Calculations on CuHfKS₃ [Cmcm] (gap: HSE06, wavelength: 589, thickness: 500) with r2SCAN with independent particles and HSE06's gap yield a polarization anisotropy of the absorption onset of 0.81 eV, an optical absorption coefficient α at 589 nm of 1.89 per μm, a theoretical maximum solar cell efficiency for a film 500 nm thick of 24.6 % and an ε∞ (IPA) of 6.45. Calculations on Sr2Ir3O8 [C2/m] with DFT-r2SCAN yield a maximum on-site magnetic moment of 0.40 μ_B and a net magnetization of 0.00 T. With r2SCAN+DMFT at 600 K with a fixed double counting, paramagnetic, we obtain for CrRb₂Se₃ [Cmcm] (double counting: fixed, kelvin: 600) a band gap of the paramagnetic state from DMFT of 0.0 eV, a maximum persistent local moment μ_loc (one Cartesian component, paramagnetic DMFT) of 2.32 μ_B and a largest unscreened (instantaneous) local moment along one axis within DMFT of 2.80 μ_B. With DFT-r2SCAN, we obtain for rock-salt SeTh an E_f of -1.72 eV/atom. With DFT-HSE06, we obtain for LiHP2O6 [C2/c] a calculated band-gap energy of 7.76 eV. With DFT-r2SCAN, we obtain for LaCu3Ni4O12 [Im-3] a density of 6.68 g/cm^3, an energy above the lowest-energy combination of other phases of -17 meV per atom, an energy of cohesion of 4.71 eV/atom and a D(EF) of 0.17 per eV per atom. With DFT-r2SCAN, we obtain for the (010) face of marcasite-type OsP₂ a surface formation energy of 2.01 J m-2. With DFT-r2SCAN, we obtain for Hf3Ni4As4 [Pm] a bulk modulus B of 150 GPa. Calculations on Ca₃MgO₄ [Cmmm] with DFT-r2SCAN yield a total magnetic moment per atom of 0.00 μB per atom. Calculations on Ge₈Mn₁₁ [Pnma] with DFT-r2SCAN yield an E_f of -0.15 eV/atom. With r2SCAN+U, we obtain for Ag₅Cr₂F₁₂ [C2/m] a maximum on-site magnetic moment of 2.37 μ_B, a net magnetization of 0.00 T and an energy advantage of parallel spin alignment over the best alternative arrangement of -5 meV per magnetic atom. When CaF2 (fluorite, Fm-3m) is measured, the surface energy is 0.45 J/m² (controlled cleavage). With DFT-r2SCAN, we obtain for the (331) face of cubic CaF₂ a surface formation energy of 0.65 J m-2.